Relaxed structures from a DFT study of Mg on Ga's site at the Ga core of the 30° Shockley partial in GaP (F-43m)

They can include metastable forms and reference structures, such as a clean host or a free molecule. Learned potentials proposed many of the starting structures, and made any amorphous part.

The defect in the perfect supercell (Ga287MgP288, charge -1), relaxed in r2SCAN:
576
Lattice="20.0321 -18.8864 0 20.0321 18.8864 0 0 0 15.4207" pbc="T T T"
P 20.031 -16.526 0
Ga 22.255 -15.74 0
P 15.58 -13.375 0.001
P 22.255 -13.379 0.001
Ga 17.805 -12.59 0
Ga 24.48 -12.592 0
P 11.128 -10.228 0
P 17.805 -10.229 0
P 24.478 -10.233 0.001
Ga 13.354 -9.442 0
Ga 20.031 -9.444 0
P 13.354 -7.081 0
P 20.028 -7.083 0
P 26.681 -7.084 0.015
Ga 8.903 -6.294 0
Ga 15.58 -6.295 0
Ga 22.255 -6.297 0
P 8.903 -3.933 0
P 15.581 -3.934 0
P 22.259 -3.936 0
P 28.942 -3.94 -0.001
Ga 24.488 -3.152 -0.001
Ga 4.449 -3.148 0
Ga 11.129 -3.146 0
Ga 17.808 -3.149 0
P 4.451 -0.787 0
P 11.129 -0.786 0
P 17.808 -0.789 0
P 24.486 -0.789 0
P 31.152 -0.76 0.015
P 37.838 -0.788 0
Ga 6.676 0.001 0
Ga 13.355 0.002 0
Ga 20.035 -0.001 -0.001
Ga 26.714 -0.003 -0.001
P 6.677 2.36 0
P 13.356 2.361 -0.001
P 20.034 2.359 -0.001
P 26.71 2.36 0
P 33.386 2.366 0.001
Ga 8.903 3.15 0
Ga 15.582 3.148 -0.001
Ga 22.26 3.147 -0.001
Ga 35.612 3.15 0
Ga 28.935 3.151 0
P 8.904 5.507 -0.001
P 15.582 5.505 -0.001
P 22.259 5.508 -0.001
P 28.934 5.512 0
Ga 11.13 6.306 -0.001
Ga 17.805 6.297 0
Ga 24.484 6.295 0
Ga 31.16 6.297 0
P 17.806 8.656 -0.001
P 24.484 8.656 0
Ga 13.371 9.445 0.024
Ga 20.029 9.444 0
Ga 26.709 9.445 0
P 20.035 11.804 -0.001
P 26.71 11.806 0
Ga 15.583 12.574 0.024
Ga 22.257 12.59 -0.001
P 22.257 14.951 0
Ga 17.795 15.733 0
Ga 20.029 18.884 0.001
P 13.405 11.767 0.076
Ga 18.916 -15.74 1.927
P 18.917 -13.379 1.928
P 25.597 -13.378 1.927
Ga 14.466 -12.589 1.928
Ga 21.142 -12.592 1.928
P 14.466 -10.228 1.928
P 21.141 -10.232 1.929
P 27.824 -10.229 1.926
Ga 10.015 -9.442 1.927
Ga 16.692 -9.443 1.928
Ga 23.368 -9.445 1.928
P 10.016 -7.081 1.927
P 16.691 -7.082 1.928
P 23.356 -7.084 1.933
P 30.052 -7.079 1.92
Ga 12.241 -6.294 1.927
Ga 18.918 -6.296 1.928
Ga 25.581 -6.298 1.934
Ga 32.297 -6.313 1.933
P 5.564 -3.934 1.927
P 12.242 -3.933 1.927
P 18.92 -3.936 1.927
P 25.597 -3.936 1.929
P 32.271 -3.94 1.92
Ga 27.829 -3.153 1.92
Ga 34.495 -3.156 1.92
Ga 7.789 -3.146 1.927
Ga 14.468 -3.147 1.927
Ga 21.147 -3.15 1.927
P 1.113 -0.787 1.928
P 7.79 -0.786 1.928
P 14.468 -0.787 1.927
P 21.147 -0.789 1.927
P 27.822 -0.787 1.929
P 34.498 -0.79 1.926
Ga 3.337 0 1.928
Ga 10.016 0.002 1.928
Ga 16.695 -0.001 1.927
Ga 23.374 -0.002 1.926
Ga 30.044 0.015 1.935
Ga 36.721 -0.004 1.926
P 3.338 2.361 1.928
P 10.017 2.36 1.928
P 16.696 2.357 1.927
P 23.372 2.359 1.927
P 30.044 2.374 1.933
P 36.724 2.36 1.927
Ga 5.564 3.149 1.927
Ga 12.243 3.15 1.927
Ga 18.921 3.147 1.927
Ga 25.599 3.147 1.927
Ga 32.273 3.15 1.928
P 12.244 5.507 1.927
P 18.921 5.507 1.926
P 25.597 5.508 1.927
P 32.273 5.512 1.929
Ga 7.792 6.299 1.926
Ga 14.476 6.281 1.937
Ga 21.146 6.295 1.927
Ga 27.822 6.298 1.927
P 14.479 8.629 1.941
P 21.147 8.655 1.927
P 27.822 8.659 1.927
Ga 10.022 9.449 1.92
Ga 16.695 9.441 1.931
Ga 23.371 9.443 1.927
P 16.722 11.802 1.941
P 23.374 11.804 1.927
Ga 18.934 12.588 1.937
Ga 25.597 12.592 1.927
P 18.921 14.95 1.927
Ga 21.142 15.738 1.928
Ga 28.942 -6.3 3.847
Ga 31.167 -3.153 3.847
P 20.031 -16.527 3.855
Ga 22.256 -15.739 3.855
P 15.578 -13.378 3.855
P 22.257 -13.378 3.855
Ga 17.804 -12.592 3.855
Ga 24.484 -12.59 3.855
P 11.128 -10.228 3.855
P 17.803 -10.231 3.856
P 24.483 -10.23 3.855
Ga 13.353 -9.442 3.855
Ga 20.029 -9.444 3.856
Ga 26.712 -9.442 3.853
P 13.353 -7.081 3.855
P 20.025 -7.084 3.857
P 26.708 -7.082 3.854
Ga 8.904 -6.293 3.854
Ga 15.578 -6.295 3.855
Ga 22.251 -6.297 3.859
P 8.903 -3.933 3.855
P 15.58 -3.935 3.855
P 22.257 -3.935 3.856
P 28.937 -3.936 3.853
P 35.611 -3.938 3.853
Ga 4.451 -3.147 3.855
Ga 11.129 -3.146 3.855
Ga 17.807 -3.15 3.854
Ga 24.486 -3.149 3.855
P 4.452 -0.786 3.855
P 11.13 -0.786 3.855
P 17.808 -0.79 3.854
P 24.483 -0.787 3.856
P 31.159 -0.787 3.855
P 37.837 -0.789 3.854
Ga 6.677 0.002 3.855
Ga 13.356 0.001 3.855
Ga 20.034 -0.002 3.854
Ga 26.711 -0.002 3.855
Ga 33.385 -0.004 3.853
P 6.678 2.362 3.855
P 13.356 2.359 3.855
P 20.034 2.358 3.854
P 26.709 2.361 3.856
P 33.385 2.36 3.855
Ga 15.585 3.14 3.858
Ga 22.26 3.146 3.854
Ga 35.61 3.145 3.855
Ga 8.904 3.151 3.855
Ga 28.933 3.155 3.859
P 8.905 5.51 3.854
P 15.588 5.495 3.861
P 22.26 5.507 3.854
P 28.933 5.515 3.857
Ga 11.133 6.3 3.854
Ga 17.81 6.293 3.856
Ga 24.485 6.295 3.854
Ga 31.16 6.298 3.856
P 11.131 8.658 3.853
P 17.813 8.652 3.857
P 24.486 8.656 3.854
Ga 13.361 9.441 3.854
Ga 20.036 9.441 3.857
Ga 26.709 9.446 3.854
P 13.358 11.801 3.871
P 20.048 11.802 3.861
P 26.712 11.806 3.854
Ga 15.584 12.585 3.854
Ga 22.267 12.591 3.858
P 22.26 14.952 3.855
Ga 17.803 15.734 3.854
Ga 20.029 18.884 3.855
Ga 18.917 -15.741 5.783
P 18.917 -13.379 5.783
P 25.597 -13.377 5.783
Ga 14.465 -12.591 5.783
Ga 21.144 -12.592 5.783
P 14.465 -10.23 5.783
P 21.144 -10.231 5.783
P 27.824 -10.228 5.782
Ga 10.015 -9.441 5.783
Ga 16.691 -9.444 5.783
Ga 23.371 -9.443 5.783
P 10.016 -7.08 5.783
P 16.688 -7.083 5.783
P 23.369 -7.082 5.783
P 30.048 -7.081 5.782
Ga 12.241 -6.294 5.783
Ga 18.913 -6.296 5.783
Ga 25.599 -6.298 5.782
Ga 32.279 -6.3 5.782
P 5.566 -3.933 5.783
P 12.242 -3.934 5.783
P 18.918 -3.936 5.783
P 25.598 -3.936 5.782
P 32.272 -3.936 5.782
Ga 27.828 -3.153 5.782
Ga 34.499 -3.155 5.782
Ga 7.791 -3.145 5.783
Ga 14.468 -3.148 5.783
Ga 21.145 -3.148 5.783
P 1.112 -0.788 5.783
P 7.791 -0.785 5.783
P 14.469 -0.788 5.783
P 21.145 -0.788 5.783
P 27.823 -0.789 5.782
P 34.498 -0.79 5.783
Ga 3.337 0 5.783
Ga 10.017 0.003 5.783
Ga 16.697 -0.007 5.783
Ga 23.372 -0.001 5.782
Ga 30.05 -0.003 5.782
Ga 36.722 -0.004 5.783
P 3.338 2.361 5.783
P 10.017 2.362 5.783
P 16.699 2.35 5.783
P 23.371 2.36 5.783
P 30.046 2.362 5.783
P 36.724 2.359 5.783
Ga 5.564 3.15 5.783
Ga 12.244 3.15 5.783
Ga 18.923 3.144 5.783
Ga 25.597 3.147 5.783
Ga 32.272 3.146 5.783
P 12.244 5.509 5.782
P 18.925 5.503 5.782
P 25.596 5.509 5.783
P 32.272 5.509 5.783
Ga 7.793 6.299 5.783
Ga 14.472 6.292 5.782
Ga 21.149 6.293 5.782
Ga 27.82 6.302 5.783
P 14.472 8.65 5.782
P 21.151 8.653 5.782
P 27.821 8.661 5.783
Ga 10.022 9.446 5.782
Ga 16.696 9.441 5.782
Ga 23.374 9.443 5.783
P 16.7 11.802 5.782
P 23.382 11.803 5.783
Ga 18.923 12.588 5.782
Ga 25.603 12.593 5.783
P 18.92 14.95 5.783
Ga 21.143 15.737 5.783
P 20.031 -16.527 7.71
Ga 22.256 -15.739 7.71
P 15.578 -13.378 7.71
P 22.257 -13.378 7.71
Ga 17.804 -12.592 7.71
Ga 24.484 -12.59 7.71
P 11.128 -10.228 7.71
P 17.803 -10.231 7.71
P 24.483 -10.23 7.71
Ga 13.353 -9.442 7.71
Ga 20.029 -9.444 7.709
Ga 26.712 -9.442 7.712
P 13.353 -7.081 7.71
P 20.025 -7.084 7.708
P 26.708 -7.082 7.71
Ga 8.904 -6.293 7.711
Ga 15.578 -6.295 7.711
Ga 22.25 -6.297 7.706
Ga 28.942 -6.3 7.718
P 8.903 -3.933 7.71
P 15.58 -3.935 7.711
P 22.257 -3.935 7.709
P 28.937 -3.937 7.712
P 35.611 -3.938 7.712
Ga 31.167 -3.153 7.718
Ga 4.451 -3.147 7.71
Ga 11.129 -3.146 7.71
Ga 17.807 -3.15 7.711
Ga 24.486 -3.149 7.71
P 4.452 -0.786 7.71
P 11.13 -0.786 7.71
P 17.808 -0.79 7.712
P 24.484 -0.787 7.709
P 31.159 -0.787 7.71
P 37.837 -0.789 7.711
Ga 6.677 0.002 7.71
Ga 13.356 0.001 7.71
Ga 20.034 -0.002 7.711
Ga 26.711 -0.002 7.71
Ga 33.385 -0.004 7.712
P 6.678 2.362 7.71
P 13.356 2.359 7.71
P 20.034 2.358 7.711
P 26.709 2.361 7.709
P 33.385 2.36 7.71
Ga 15.585 3.139 7.707
Ga 22.26 3.146 7.711
Ga 35.61 3.145 7.71
Ga 8.904 3.151 7.71
Ga 28.933 3.155 7.706
P 8.905 5.51 7.711
P 15.588 5.494 7.704
P 22.26 5.507 7.711
P 28.933 5.515 7.708
Ga 11.133 6.3 7.711
Ga 17.81 6.293 7.708
Ga 24.485 6.295 7.711
Ga 31.16 6.298 7.71
P 11.131 8.658 7.712
P 17.813 8.652 7.708
P 24.486 8.656 7.711
Ga 13.361 9.441 7.71
Ga 20.036 9.441 7.708
Ga 26.709 9.446 7.711
P 13.358 11.801 7.693
P 20.048 11.802 7.704
P 26.712 11.806 7.712
Ga 15.584 12.585 7.71
Ga 22.267 12.591 7.707
P 22.26 14.952 7.71
Ga 17.803 15.734 7.711
Ga 20.029 18.884 7.71
Ga 18.916 -15.741 9.638
P 18.917 -13.379 9.637
P 25.597 -13.378 9.638
Ga 14.466 -12.589 9.637
Ga 21.142 -12.592 9.637
P 14.466 -10.228 9.637
P 21.141 -10.232 9.637
P 27.824 -10.229 9.639
Ga 10.015 -9.442 9.638
Ga 16.692 -9.443 9.638
Ga 23.368 -9.445 9.637
P 10.016 -7.081 9.639
P 16.691 -7.082 9.638
P 23.356 -7.084 9.632
P 30.051 -7.079 9.644
Ga 12.241 -6.294 9.638
Ga 18.917 -6.297 9.638
Ga 25.58 -6.298 9.631
Ga 32.297 -6.312 9.631
P 5.564 -3.934 9.638
P 12.242 -3.934 9.638
P 18.92 -3.936 9.638
P 25.596 -3.936 9.636
P 32.27 -3.94 9.644
Ga 27.829 -3.153 9.645
Ga 34.495 -3.157 9.645
Ga 7.789 -3.146 9.638
Ga 14.468 -3.147 9.638
Ga 21.147 -3.15 9.638
P 1.113 -0.787 9.637
P 7.79 -0.787 9.638
P 14.468 -0.787 9.638
P 21.147 -0.789 9.638
P 27.822 -0.787 9.636
P 34.498 -0.79 9.639
Ga 3.338 0 9.638
Ga 10.016 0.001 9.638
Ga 16.695 -0.002 9.639
Ga 23.374 -0.002 9.639
Ga 30.044 0.015 9.63
Ga 36.721 -0.004 9.639
P 3.338 2.361 9.637
P 10.017 2.36 9.637
P 16.696 2.357 9.639
P 23.372 2.359 9.638
P 30.044 2.374 9.632
P 36.724 2.36 9.638
Ga 5.564 3.149 9.638
Ga 12.242 3.15 9.638
Ga 18.921 3.147 9.638
Ga 25.599 3.147 9.638
Ga 32.273 3.15 9.637
P 12.244 5.507 9.638
P 18.921 5.507 9.639
P 25.597 5.508 9.638
P 32.273 5.512 9.637
Ga 7.792 6.299 9.639
Ga 14.476 6.281 9.628
Ga 21.145 6.295 9.638
Ga 27.822 6.298 9.638
P 14.479 8.628 9.624
P 21.147 8.655 9.639
P 27.822 8.659 9.638
Ga 10.022 9.449 9.645
Ga 16.695 9.441 9.634
Ga 23.371 9.443 9.638
P 16.723 11.802 9.624
P 23.374 11.804 9.639
Ga 18.934 12.588 9.628
Ga 25.597 12.592 9.639
P 18.921 14.95 9.638
Ga 21.142 15.738 9.638
Ga 13.371 9.445 11.54
P 13.405 11.768 11.488
Ga 15.583 12.574 11.54
P 20.031 -16.526 11.565
Ga 22.255 -15.74 11.565
P 15.58 -13.375 11.565
P 22.255 -13.379 11.565
Ga 17.805 -12.59 11.565
Ga 24.48 -12.592 11.565
P 11.128 -10.228 11.566
P 17.804 -10.229 11.565
P 24.478 -10.233 11.564
Ga 13.354 -9.442 11.566
Ga 20.031 -9.444 11.565
Ga 26.706 -9.444 11.567
P 13.354 -7.081 11.566
P 20.028 -7.083 11.565
P 26.681 -7.084 11.55
Ga 8.903 -6.294 11.566
Ga 15.579 -6.295 11.566
Ga 22.255 -6.297 11.565
Ga 28.911 -6.312 11.576
P 8.903 -3.933 11.566
P 15.581 -3.934 11.566
P 22.259 -3.936 11.565
P 28.941 -3.94 11.565
P 35.609 -3.941 11.571
Ga 24.488 -3.152 11.566
Ga 4.449 -3.148 11.566
Ga 11.129 -3.146 11.566
Ga 17.808 -3.149 11.566
Ga 31.167 -3.12 11.576
P 4.451 -0.787 11.566
P 11.129 -0.786 11.566
P 17.808 -0.789 11.566
P 24.486 -0.789 11.565
P 31.152 -0.76 11.55
P 37.838 -0.788 11.566
Ga 6.676 0.001 11.565
Ga 13.355 0.002 11.566
Ga 20.034 -0.001 11.566
Ga 26.714 -0.003 11.566
Ga 33.385 0.003 11.567
P 6.677 2.36 11.565
P 13.356 2.361 11.566
P 20.034 2.359 11.566
P 26.71 2.36 11.565
P 33.386 2.366 11.564
Ga 8.903 3.15 11.565
Ga 15.582 3.148 11.566
Ga 22.26 3.147 11.566
Ga 35.612 3.15 11.565
Ga 28.935 3.151 11.565
P 8.904 5.507 11.566
P 15.582 5.505 11.566
P 22.259 5.508 11.566
P 28.934 5.513 11.565
Ga 11.13 6.306 11.566
Ga 17.805 6.297 11.565
Ga 24.484 6.295 11.566
Ga 31.16 6.297 11.565
P 11.133 8.66 11.57
P 17.806 8.656 11.566
P 24.484 8.656 11.566
Ga 20.029 9.444 11.565
Ga 26.709 9.445 11.566
P 20.035 11.804 11.566
P 26.71 11.806 11.566
Ga 22.257 12.59 11.566
P 22.257 14.951 11.566
Ga 17.795 15.733 11.566
Ga 20.029 18.884 11.565
Ga 18.922 -15.733 13.493
P 18.92 -13.373 13.493
P 25.586 -13.389 13.493
Ga 14.467 -12.59 13.493
Ga 21.145 -12.589 13.493
P 27.803 -10.256 13.493
P 14.466 -10.229 13.493
P 21.143 -10.229 13.493
Ga 10.015 -9.442 13.493
Ga 16.692 -9.443 13.493
Ga 23.37 -9.443 13.493
Ga 30.018 -9.441 13.493
P 10.016 -7.081 13.493
P 16.691 -7.082 13.493
P 23.364 -7.083 13.493
P 29.949 -7.117 13.492
Ga 12.241 -6.294 13.493
Ga 18.918 -6.296 13.493
Ga 25.594 -6.3 13.493
Mg 32.271 -6.295 13.492
P 5.564 -3.934 13.493
P 12.242 -3.934 13.493
P 18.92 -3.936 13.493
P 25.599 -3.937 13.493
P 32.273 -3.831 13.492
Ga 27.832 -3.155 13.493
Ga 7.789 -3.146 13.493
Ga 14.468 -3.147 13.493
Ga 21.147 -3.15 13.493
Ga 34.486 -3.121 13.493
P 1.11 -0.79 13.493
P 7.79 -0.786 13.493
P 14.468 -0.787 13.493
P 21.147 -0.788 13.493
P 27.825 -0.789 13.493
P 34.517 -0.761 13.493
Ga 3.334 -0.004 13.493
Ga 10.016 0.003 13.493
Ga 16.695 -0.001 13.493
Ga 23.375 -0.002 13.493
Ga 30.051 0.004 13.493
Ga 36.733 0.014 13.493
P 3.334 2.356 13.493
P 10.017 2.362 13.493
P 16.696 2.358 13.493
P 23.372 2.359 13.493
P 30.046 2.367 13.493
P 36.731 2.373 13.493
Ga 5.558 3.141 13.493
Ga 18.921 3.148 13.493
Ga 25.599 3.147 13.493
Ga 32.273 3.149 13.493
Ga 12.243 3.153 13.493
P 12.243 5.511 13.493
P 18.92 5.508 13.493
P 25.597 5.508 13.493
P 32.273 5.511 13.493
Ga 7.778 6.282 13.493
Ga 14.469 6.304 13.493
Ga 21.145 6.296 13.493
Ga 27.822 6.298 13.493
P 14.464 8.658 13.493
P 21.145 8.656 13.493
P 27.822 8.659 13.493
Ga 16.686 9.448 13.493
Ga 23.37 9.443 13.493
P 16.689 11.806 13.493
P 23.373 11.804 13.493
Ga 18.91 12.586 13.493
Ga 25.596 12.592 13.493
P 18.916 14.949 13.493
Ga 21.138 15.735 13.493
Ga 26.706 -9.444 15.419
Ga 28.911 -6.312 15.409
P 35.609 -3.941 15.415
Ga 31.168 -3.12 15.409
Ga 33.385 0.003 15.419
P 11.133 8.66 15.415
